Calculations on monoclinic Ga1 Pt4 Si3 (Pm) with r²SCAN yield a bulk modulus of 184 GPa.

With r²SCAN, we obtain for monoclinic Pd3 Pt1 Zn1 (C2/c) a plasma frequency of 3.16 eV, a rms Fermi velocity of 2.11 ×10⁵ m/s, a resistivity times mean free path of 13.2 ×10⁻¹⁶ Ω m², a lowest plasma frequency of 2.60 eV, a highest plasma frequency of 3.72 eV and a resistivity times mean free path along best axis of 10.1 ×10⁻¹⁶ Ω m².

Calculations on monoclinic Ni1 O8 P2 Sb1 (P21/m) with r²SCAN+U yield a distance to the next valence band of its spin of 0.19 eV.

Calculations on Zr2Pt2GaSb (I-42d) with HSE06 yield a calculated least direct gap of 1.41 eV, a calculated band gap with spin-orbit coupling of 1.28 eV and a calculated least direct gap with spin-orbit coupling of 1.28 eV.

Calculations on trigonal ordered Cs0.5Rb1.5KBi (P3m1) with r²SCAN+rVV10 yield a volume of 48.9 Å³ per atom.

With r²SCAN, we obtain for orthorhombic Ca2 Cu1 Pt1 (Amm2) a width of hyperbolic range of 0.00 eV and a mean interband ε2 from 800 to 2500 nm of 19.

Calculations on orthorhombic Cd1 K1 Pu1 Te3 (Cmcm) with r²SCAN+rVV10 yield a hole mass (along c) of 0.35 m_e, a hole mass (along a) of 0.79 m_e and a hole mass (along b) of 1.4 m_e.

Calculations on TiFe7 (Im-3m) with r²SCAN yield a magnetisation of 1.87 T and a spin polarisation at Fermi level of -58 %.

Calculations on PuBr2 (P-3m1) with r²SCAN+rVV10 yield a field gradient Vzz (Br) of 3.25 ×10²¹ V/m², a field gradient's asymmetry (Br) of 0.00, a quadrupole coupling size (Br) of 24.2 MHz and a highest NQR line (Br) of 12.1 MHz.

Calculations on rhombohedral Ag1 Au1 Ba1 Zn1 (R3m) with r²SCAN yield a colour CIELAB (L*) of 84, a colour CIELAB (a*) of -2, a colour CIELAB (b*) of 7 and a colour CIELAB (C*) of 7.

Calculations on orthorhombic Rh5 Ru3 (Pmm2) with r²SCAN yield a states at the Fermi level of 1.12 per eV per atom.

With r²SCAN, we obtain for tetragonal N5 Ti8 (P-4m2) a states at the Fermi level per eV per atom of its element (Ti 3d) of 0.72 and a states at the Fermi level per eV per atom of its element (N 2p) of 0.072.

With r²SCAN, we obtain for Hf2TaRh5 (Pbam) a states at the Fermi level per eV per atom of its element (Hf 5d) of 0.19, a states at the Fermi level per eV per atom of its element (Ta 5d) of 0.46 and a states at the Fermi level per eV per atom of its element (Rh 4d) of 0.25.

With r²SCAN, we obtain for ZrRhPd (Cm) a unscreened plasma energy of free electrons of 3.94 eV, a least unscreened plasma energy over polarisations of 3.46 eV, a lowest plasmon of 10.28 eV, a sunlight absorbed by an opaque piece of 45 %, a daylight through a 10 nm film of 20 % and a width of hyperbolic range of 0.00 eV.

With r²SCAN, we obtain for hexagonal Co6 Si6 Ti1 (P6/mmm) a net moment of 0.07 μB per atom.

Calculations on tetragonal Hf2 Sb3 Zn1 (P-4m2) with r²SCAN yield an elastic constant (C11) of 161 GPa, an elastic constant (C12) of 64.0 GPa, an elastic constant (C13) of 62.8 GPa, an elastic constant (C33) of 177 GPa, an elastic constant (C44) of 44.9 GPa and an elastic constant (C66) of 91.7 GPa.

Calculations on monoclinic Mg3 O8 Ta2 (C2/c) with r²SCAN yield a field gradient Vzz (Ta) of -11.0 ×10²¹ V/m², a field gradient's asymmetry (Ta) of 0.33, a quadrupole coupling size (Ta) of 844 MHz and a highest NQR line (Ta) of 179 MHz.

With r²SCAN, we obtain for orthorhombic ordered Hg0.25Cd0.75O (Pmn21) an interband ε2 (0.5 eV) of 4.6, an interband ε2 (0.75 eV) of 4.0, an interband ε2 (1 eV) of 3.5, an interband ε2 (1.25 eV) of 3.1, an interband ε2 (1.5 eV) of 2.8 and an interband ε2 (2 eV) of 2.4.

With r²SCAN, we obtain for tetragonal Am2 Ba1 O5 Zn1 (I4/mcm) an energy of formation of -2.76 eV per atom.

With HSE06, we obtain for orthorhombic F6 In1 Mo1 Tl2 (Pmmn) a calculated least direct gap of 2.84 eV.

Calculations on monoclinic Mg2 Ni3 Sb3 Ta1 (Cc) with HSE06 yield a calculated band gap of 0.62 eV.

With r²SCAN+U, we obtain for Bi2MnTiO6 (Pm) an electrons per atom (filled shells, Bi 6s) of 1.7, a band centre from the valence band top (filled shells, Bi 6s) of -9.13 eV, an electrons per atom (filled shells, Bi 6p) of 1.4, a band centre from the valence band top (filled shells, Bi 6p) of -4.30 eV, an electrons per atom (filled shells, Mn 3d) of 5.2 and a band centre from the valence band top (filled shells, Mn 3d) of -2.02 eV.

Calculations on orthorhombic Au1 K2 S4 Ta1 (Fddd) with r²SCAN+rVV10 yield a quadrupole coupling size (Ta) of 371 MHz, a highest NQR line (Ta) of 76.2 MHz, a field gradient Vzz (S) of 8.18 ×10²¹ V/m², a field gradient's asymmetry (S) of 0.24, a quadrupole coupling size (S) of 13.7 MHz and a highest NQR line (S) of 6.93 MHz.

With r²SCAN, we obtain for trigonal Ag6 In1 La2 (P-3m1) a resistivity times mean free path along worst axis of 19.2 ×10⁻¹⁶ Ω m².

With r²SCAN, we obtain for CeIrSn (P-62m) a mean Bader charge (Ce) of 1.47 e, a mean Bader charge (Ir) of -1.57 e and a mean Bader charge (Sn) of 0.11 e.

Calculations on monoclinic ordered GeSe0.8S0.2 (C2/m) with r²SCAN yield an elastic constant (C44) of 43.6 GPa, an elastic constant (C55) of 56.5 GPa, an elastic constant (C66) of 72.5 GPa, an elastic constant (C15) of -8.5 GPa, an elastic constant (C25) of -18.2 GPa and an elastic constant (C35) of 27.6 GPa.

Calculations on olivine-type NaGdGeO4 with r²SCAN yield a calculated least direct gap of 4.34 eV.

With r²SCAN, we obtain for monoclinic Cs2 Hf1 Mo3 O12 (C2/c) a bulk modulus of 25 GPa.

Calculations on monoclinic Al7 Pt4 Sc3 (C2/m) with r²SCAN yield a resistivity times mean free path along worst axis of 38.6 ×10⁻¹⁶ Ω m².

Calculations on orthorhombic Ga4 Sc3 Ti1 (Pmma) with r²SCAN yield a field gradient Vzz (Ti) of 1.27 ×10²¹ V/m², a field gradient's asymmetry (Ti) of 0.89, a quadrupole coupling size (Ti) of 7.57 MHz and a highest NQR line (Ti) of 1.48 MHz.

Calculations on orthorhombic Ir2 Ru1 W1 (Cmcm) with r²SCAN yield an elastic constant (C44) of 197 GPa, an elastic constant (C55) of 199 GPa and an elastic constant (C66) of 225 GPa.

Calculations on orthorhombic Co1 Ir1 Mn1 Ta1 (Pmmm) with r²SCAN yield an energy of formation of -0.38 eV per atom.